## amorphous SiO2 surface with an OH density of 4.1 nm⁻², reaction O-H* + HfCl4 → O-HfCl3* + HCl at a full inhibitor layer of 1,3-dimethylimidazol-2-ylidene (bound by IMe + H* → C5H9N2*; 0.7 per nm²), 1.45 nm² cell, gas at 10 Pa
transition-state theory on ωB97M-V//r2SCAN+rVV10 results
remark: not checked against measurements; one patch of a glass that a learned potential made; the slab has a lower form; with estimated vibrations
log10 of the net turnover frequency in s⁻¹ at 150 °C, neglecting competing reactions: 2.4
log10 of the net turnover frequency in s⁻¹ at 250 °C, neglecting competing reactions: 3.9
log10 of the net turnover frequency in s⁻¹ at 350 °C, neglecting competing reactions: 4.1

## bare Ru(0001) surface, reaction CoCp(CO)2 → Co(C5H5)(CO)* + CO* (CoCp(CO)2 = dicarbonyl(cyclopentadienyl)cobalt) at a full inhibitor layer of acetylacetone (enol) (bound by Hacac → C5H7O2* + ½ H2; 2.5 per nm²), 1.57 nm² cell, gas at 10 Pa
transition-state theory on rev-vdW-DF2//r2SCAN+rVV10 results
remark: not checked against measurements; from a constrained structure, not a true saddle; its electronic state is in doubt; the inhibitors move aside, over an unknown barrier; the top may be a constrained point on the way into the layer; with estimated vibrations
log10 of the net turnover frequency in s⁻¹ at 150 °C, neglecting competing reactions: -6.0
log10 of the net turnover frequency in s⁻¹ at 250 °C, neglecting competing reactions: -5.1
log10 of the net turnover frequency in s⁻¹ at 350 °C, neglecting competing reactions: -4.4

## bare Mo(110) surface, reaction MoOF4 → MoF4* + O* at a full inhibitor layer of butanethiol (bound by BuSH → C4H9S* + ½ H2; 5.9 per nm²), less one molecule per cell,, 1.54 nm² cell, gas at 10 Pa
transition-state theory on r2SCAN+rVV10 results
remark: not checked against measurements; from a constrained structure, not a true saddle; the adsorbed precursor is ionized, so this holds only at about one per cell; the inhibitors move aside, over an unknown barrier; the rate leaves out the wait in a deeper state, so may be far too fast; the top may be a constrained point on the way into the layer; with estimated vibrations
log10 of the net turnover frequency in s⁻¹ at 250 °C, neglecting competing reactions: 4.2
log10 of the net turnover frequency in s⁻¹ at 400 °C, neglecting competing reactions: 4.2
log10 of the net turnover frequency in s⁻¹ at 550 °C, neglecting competing reactions: 4.1

## clean TiN(100), reaction Ru(chd)(CO)3 → Ru(chd)(CO)2* + CO* (Ru(chd)(CO)3 = tricarbonyl(1,3-cyclohexadiene)ruthenium) at a full inhibitor layer of butanal (bound by butanal → C4H7O* + ½ H2; 5.6 per nm²), 1.78 nm² cell, gas at 10 Pa
transition-state theory on rev-vdW-DF2//r2SCAN+rVV10 results
remark: not checked against measurements; a structure isn't fully relaxed; from a constrained structure, not a true saddle; its electronic state is in doubt; the final products' energy is unknown; with estimated vibrations
log10 of the net turnover frequency in s⁻¹ at 150 °C, neglecting competing reactions: -63.5
log10 of the net turnover frequency in s⁻¹ at 250 °C, neglecting competing reactions: -51.9
log10 of the net turnover frequency in s⁻¹ at 350 °C, neglecting competing reactions: -44.0

## bare W(110) surface, reaction MoCl5 → MoCl4* + Cl* at a full inhibitor layer of dichlorodimethylsilane (bound by SiMe2Cl2 → SiC2H6* + 2 Cl*; 2.0 per nm²), less one molecule per cell,, 1.48 nm² cell, gas at 10 Pa
transition-state theory on rev-vdW-DF2//r2SCAN+rVV10 results
remark: not checked against measurements; from a constrained structure, not a true saddle; the inhibitors move aside, over an unknown barrier; the product can fall back, so it assumes a further step that takes 1 s; with estimated vibrations
log10 of the net turnover frequency in s⁻¹ at 250 °C, neglecting competing reactions: -2.2
log10 of the net turnover frequency in s⁻¹ at 400 °C, neglecting competing reactions: -1.5
log10 of the net turnover frequency in s⁻¹ at 550 °C, neglecting competing reactions: -1.0

## amorphous Al2O3 surface with an OH density of 7.2 nm⁻², reaction CoCp(CO)2 → Co(C5H5)(CO)* + CO (CoCp(CO)2 = dicarbonyl(cyclopentadienyl)cobalt), 1.11 nm² cell, gas at 10 Pa
transition-state theory on ωB97M-V//r2SCAN+rVV10 results
remark: r2SCAN+rVV10 missed its lab check on sticking probabilities; includes a surface proton's move; its electronic state is in doubt; one patch of a glass that a learned potential made; the slab has a lower form; with estimated vibrations
log10 of the net turnover frequency in s⁻¹ at 150 °C, neglecting competing reactions: -5.5
log10 of the net turnover frequency in s⁻¹ at 250 °C, neglecting competing reactions: -4.5
log10 of the net turnover frequency in s⁻¹ at 350 °C, neglecting competing reactions: -3.8
log10 of the net turnover frequency in s⁻¹ at 450 °C, neglecting competing reactions: -3.2

## amorphous Si3N4 with 4.3 NH2 and 4.3 NH per 100 Å² of surface, reaction N-H* + MoCl5 → N-MoCl4* + HCl at a full inhibitor layer of methanesulfonic acid (bound by MeSO3H + NH2* → CH3SO3* + NH3; 3.4 per nm²), 1.16 nm² cell, gas at 10 Pa
transition-state theory on optB88-vdW//r2SCAN+rVV10 results
remark: not checked against measurements; an unconfirmed saddle; its edge-sharing tetrahedra may be unusually reactive; one patch of a glass that a learned potential made; the slab has a lower form; with estimated vibrations
log10 of the net turnover frequency in s⁻¹ at 250 °C, neglecting competing reactions: -14.5
log10 of the net turnover frequency in s⁻¹ at 400 °C, neglecting competing reactions: -11.7
log10 of the net turnover frequency in s⁻¹ at 550 °C, neglecting competing reactions: -9.9

## amorphous HfO2 surface with an OH density of 6.7 nm⁻², reaction [I]* + Hf(NMe2)4 → NMe2* + [I]Hf(NMe2)3 (Hf(NMe2)4 = tetrakis(dimethylamido)hafnium) at a full inhibitor layer of iodoethane (bound by EtI → C2H5* + I*; 1.7 per nm²), less one molecule per cell,, 1.19 nm² cell, gas at 10 Pa
transition-state theory on HSE06-D3(BJ)//r2SCAN+rVV10 results
remark: not checked against measurements; from a constrained structure, not a true saddle; in the adsorbed product the ligand only bridges to the surface; one patch of a glass that a learned potential made; other bonds change too; the constraint may raise the top; the separated products may be too high; with estimated vibrations
log10 of the net turnover frequency in s⁻¹ at 150 °C, neglecting competing reactions: -4.2
log10 of the net turnover frequency in s⁻¹ at 250 °C, neglecting competing reactions: -3.6
log10 of the net turnover frequency in s⁻¹ at 350 °C, neglecting competing reactions: -3.9